First-principles data

orthorhombic Ga₃PAsSb [No. 36] by TASK → me* 0.18 mₑ